First-principles data

According to r2SCAN, tetragonal chromium nitride [I4/mmm] (+1% equibiaxial strain in (110)) has a magnetization M of 0.00 μB/atom.